{"formula": "diamond cubic Si", "case": "substitutional Co impurity (Co_Si), charge -2, spin 3/2, about Td symmetry, nucleus: Si with 4 Si at 2.35 to 2.36 Å, 3.84 Å from the atom with the most spin, mean of 12 alike", "xc": "DD-PBE0 on HSE06 geometries", "remark": "sensitive to the k-mesh; rough, as it's sensitive to the k-mesh; the isotropic part lacks core polarization", "isotropic ²⁹Si hyperfine coupling a [MHz]": -5.45, "axial ²⁹Si hyperfine coupling b (A∥ = a + 2b) [MHz]": -0.75}
{"formula": "4H-SiC", "sg": "P63mc", "case": "complex of an O interstitial defect and B incorporated on the C sublattice (O_i–B_C), 4H polytype, charge +2, spin 1/2, on the quasi-cubic site of C, about Cs symmetry, nucleus: Si with 4 C at 1.88 to 1.90 Å, 2.91 Å from the atom with the most spin", "xc": "r²SCAN on HSE06 geometries", "remark": "the isotropic part lacks core polarization", "isotropic ²⁹Si hyperfine coupling a [MHz]": 5.59, "axial ²⁹Si hyperfine coupling b (A∥ = a + 2b) [MHz]": -2.25}